[r²SCAN] Al2 B2 O11 P2 (space group Imm2): volume = 19.6 A^3/atom
[r2SCAN+rVV10] As1 B1 Ba3 O3 (space group P63/mmc): heat of formation = -2.58 eV/atom
[PBE] Lu4Ni (space group Pbcm): heat of formation = -0.18 eV/atom
[r2SCAN+U] Mg5 Mn2 O8 (space group Immm): total magnetic moment per atom = 0.00 μB/atom
[r2SCAN+rVV10] Ag1 Cl6 V1 (space group R-3): volume = 21.9 A^3/atom
[r²SCAN] Li2 Nd1 Te2 (space group P-3m1): volume = 26.7 A^3/atom
[r²SCAN] B2 Cr1 Ge1 Mo4 (space group I4/mcm), no spin: heat of formation = -0.30 eV/atom
[r2SCAN+rVV10] Cs1 Te2 V1 (space group P4222): volume = 38.3 A^3/atom